Compound  Space group  Case  Functional  Remark  Binding energy (positive if they attract) [eV]
Cu (copper)  No. 225  pair of substitutional Ru and F atoms on the Cu sublattice, 108-site supercell, 4.05 Å apart, on lattice sites 3.57 Å apart, sharing no host neighbours  RPBE on rescaled r²SCAN geometries  the same calculation in r2SCAN missed its lab check on indium's pairs in Cu and Ag  0.005